## hexagonal ordered Hf$_{0.5}$Zr$_{0.5}$N (space group #187), (11$\bar{2}$0) surface plane, d$_{slab}$ = 6.3 Å
DFT (PBEsol) results
surface energy σ: 2.79 J/m²

## cubic ThB$_{12}$ (space group #225), (001) surface plane, d$_{slab}$ = 3.8 Å
PET-OMat-S (machine-learned potential) results
surface energy σ: 2.89 J/m²

## SC16 GaAs, (001) surface plane, d$_{slab}$ = 10.6 Å
PW91 results
remark: doubtful: it includes the strain energy of another functional's geometry
surface energy σ: 0.43 J/m²
expt.: GaAs (F-43m): surface energy 0.76 J/m² (single crystal, (110) face, double cantilever beam)

## Na2CdCl4 (space group Pbam), (010) surface, 5.9 Å film
DFT (PBE) results
remark: doubtful: it includes the strain energy of another functional's geometry
surface energy σ: 0.19 J/m²

## trigonal Mg$_{2}$SnS$_{3}$ (space group #164), (10$\bar{1}$0) surface plane, d$_{slab}$ = 9.8 Å
PET-OMat-S (machine-learned potential) results
surface energy σ: 0.63 J/m²

## hexagonal HfSiC$_{2}$ (space group #186), (10$\bar{1}$0) surface plane, d$_{slab}$ = 14.6 Å
DFT (PBE) results
surface energy σ: 1.37 J/m²

## monoclinic CaC$_{2}$-II, (010) surface plane, d$_{slab}$ = 8.2 Å
DFT-LDA results
remark: doubtful: it includes the strain energy of another functional's geometry
surface energy σ: 1.09 J/m²

## orthorhombic TiW$_{4}$ (space group #69), (010) surface plane, d$_{slab}$ = 6.7 Å
DFT (PBE) results
remark: doubtful: it includes the strain energy of another functional's geometry
surface energy σ: 3.09 J/m²

## tetragonal Co$_{2}$NiSi$_{6}$ (space group #139), (100) surface plane, d$_{slab}$ = 7.5 Å
r2SCAN+rVV10 results
remark: doubtful: it includes the strain energy of another functional's geometry
surface energy σ: 2.07 J/m²

## h-MgO, (0001) surface plane, d$_{slab}$ = 12.7 Å
DFT (PBEsol) results
remark: doubtful: it includes the strain energy of another functional's geometry
surface energy σ: 0.93 J/m²
expt.: MgO (Fm-3m): mean surface energy 1 J/m² (298 K, in vacuum)

## rhombohedral NiFe (space group #166), (11$\bar{2}$0) surface plane, d$_{slab}$ = 7.4 Å
DFT (PBEsol) results
surface energy σ: 2.62 J/m²

## orthorhombic HfPtSi (space group #62), (001) surface plane, d$_{slab}$ = 18.7 Å
MACE-MPA-0 (machine-learned potential) results
surface energy σ: 2.09 J/m²